Simulation summary

When indium-site gallium ($\mathrm{Ga_{In}}$) (next to 4 Sb) in Al$_{2}$In$_{2}$AsSb$_{3}$ [Pm, No. 6] (1 out of 8) is calculated with r2SCAN, the lattice parameter along the a axis is 7.186 Å, the lattice parameter b is 4.371 Å, the c lattice constant is 7.614 Å, the avg. dopant–NN distance (4 neighbors) is 2.638 Å and the change in average atomic volume is -1.245 %.